[HISS] O vacancy with added H near the amorphous La2O3/amorphous SiO2 interface, 2.4 Å into the a-La2O3 from interface 1 (remark: one site in one model; the passivant doesn't stay bonded at the defect; an unsure charge correction; its depth differs with its charge; the same calculation in HSE06 missed its lab check): transition level above valence band of amorphous La2O3 (+3/+1) = 3.33 eV